We ran SCAN on B3AlN3As (No. 6) (remark: doubtful: it includes the strain energy of another functional's geometry) and found that its heat of formation is -0.66 eV per atom.
When AgAlGeSe3S (No. 1) is calculated with HSE06, the heat of formation is -0.60 eV per atom.
We ran HSE06 on Na2SnH6 (No. 225) (remark: doubtful: it includes the strain energy of another functional's geometry) and found that its heat of formation is 0.15 eV per atom.
When Cu2HgGeTe2SSe (No. 8) is calculated with HSE06 (remark: doubtful: it includes the strain energy of another functional's geometry), the heat of formation is -0.27 eV per atom.
When Na2CdCl4 (No. 65) is calculated with BEEF-vdW, the heat of formation is -1.66 eV per atom.
We ran r2SCAN+SOC on Mg6La4CuAg (No. 42) and found that its heat of formation is -0.10 eV per atom.
When Na2CdSnTe4 (No. 82) is calculated with r²SCAN, the heat of formation is -0.65 eV per atom.
When BiSc3S2Te4 (No. 160) is calculated with r2SCAN+D3(BJ), the heat of formation is -1.26 eV per atom.
When BaBiO2Cl (No. 63) is calculated with r2SCAN+rVV10 (remark: doubtful: it includes the strain energy of another functional's geometry), the heat of formation is -2.33 eV per atom.
We ran PBEsol on ordered Na2Se0.25S0.75 (No. 221) and found that its heat of formation is -1.06 eV per atom.
When HfRh3B (No. 221) is calculated with MS2, the heat of formation is -0.72 eV per atom.
We ran LAK on Sc2TaRu3Si3 (No. 38) and found that its heat of formation is -0.87 eV per atom.
We ran PET-MAD-S 1.6 (machine-learned potential) on BaSc2ZnSe5 (No. 140) and found that its heat of formation is -1.67 eV per atom.
We ran r2SCAN+SOC on Fr4ClBr3 (Pm-3m) and found that its heat of formation is -2.07 eV per atom.
When MgAgGaSe3 (Cm) is calculated with r2SCAN+SOC (remark: doubtful: it includes the strain energy of another functional's geometry), the heat of formation is -0.82 eV per atom.
When KSeO2Cl (No. 11) is calculated with r²SCAN, the heat of formation is -1.29 eV per atom.
We ran r2SCAN+D3(BJ) on Ti2PtS4Se2 (No. 156) and found that its heat of formation is -1.15 eV per atom.
We ran MACE-MPA-0+D3(BJ) (machine-learned potential) on BeZnCd2SeTe3 (No. 38) and found that its heat of formation is -0.38 eV per atom.
When KSrSb (No. 216) is calculated with r²SCAN, the heat of formation is -0.92 eV per atom.
When Ti2Ni3 (No. 12) is calculated with LDA (remark: doubtful: it includes the strain energy of another functional's geometry), the heat of formation is -0.39 eV per atom.
When NbVP (No. 189) is calculated with PBEsol, the heat of formation is -0.97 eV per atom.
When Ag2SbAlTe4 (No. 82) is calculated with LDA, the heat of formation is -0.06 eV per atom.
We ran HSE06 on Na3Sr3AsSb2 (No. 189) and found that its heat of formation is -0.96 eV per atom.
We ran r²SCAN on AgHg2GaSe2S2 (No. 8) and found that its heat of formation is -0.36 eV per atom.